HfPtVS6 (P-31m) by r2SCAN+D3(BJ) => ΔEf -1.09 eV atom⁻¹
AlGaSe3 (Pmm2) by DFT-PBEsol => ΔEf -0.67 eV atom⁻¹
SrMgLiSi2 (P42/mmc) by DFT-PBEsol => ΔEf -0.38 eV atom⁻¹
ZrNiSi (P-62m) by vdW-DF-C09 (remark: doubtful: it includes the strain energy of another functional's geometry) => ΔEf -0.90 eV atom⁻¹
CdIn7 (Fm-3m) by GAM => ΔEf 0.00 eV atom⁻¹
MgAg2SnSe4 (I-4) by DFT-HSE06 => ΔEf -0.61 eV atom⁻¹
Al4Te3S3 (Cm) by DFT-r2SCAN => ΔEf -0.91 eV atom⁻¹
ZnCN2 (R-3m) by WC => ΔEf -0.02 eV atom⁻¹
Mn3PdNi4 (Pmm2) by DFT-HSE06 (remark: not the ground state; doubtful: it includes the strain energy of another functional's geometry) => ΔEf 0.03 eV atom⁻¹
AgNiSn (F-43m) by WC => ΔEf -0.03 eV atom⁻¹
CoPd2NiSi4 (Pm) by AM05 (remark: doubtful: it includes the strain energy of another functional's geometry) => ΔEf -0.58 eV atom⁻¹
V2CrMo (P4/mmm) by PET-OMat-S (machine-learned potential) => ΔEf -0.06 eV atom⁻¹
Hf2Fe2In (P4/mbm) by DFT-r2SCAN (remark: doubtful) => ΔEf -0.15 eV atom⁻¹
LiLuNiGe (F-43m) by DFT-r2SCAN => ΔEf -0.58 eV atom⁻¹
Sr2AgCd (P21/m) by DFT-r2SCAN => ΔEf -0.30 eV atom⁻¹
MoTiSnS6 (P3m1) by PET-OMAD-S (machine-learned potential) (remark: doubtful: it includes the strain energy of another functional's geometry) => ΔEf -0.76 eV atom⁻¹
As3N5 (C2/c) by PET-MAD-S 1.6 (machine-learned potential) => ΔEf 0.72 eV atom⁻¹
ZrS (P-62m) by MACE-MPA-0 (machine-learned potential) => ΔEf -1.24 eV atom⁻¹
MgFePd6 (Cmmm) by DFT-PBEsol => ΔEf -0.27 eV atom⁻¹
Ni6Ga2Zn (C2/m) by PET-OMat-S (machine-learned potential) => ΔEf -0.21 eV atom⁻¹
NbPtCu4 (F-43m) by DFT-HSE06 (remark: doubtful: it includes the strain energy of another functional's geometry) => ΔEf -0.16 eV atom⁻¹
YZnIn (P-6m2) by AM05 (remark: doubtful: it includes the strain energy of another functional's geometry) => ΔEf -0.48 eV atom⁻¹
FeCoCd (P63/mmc) by DFT-PBEsol => ΔEf 0.44 eV atom⁻¹
NbZrInC (P-3m1) by DFT-PBEsol => ΔEf -0.64 eV atom⁻¹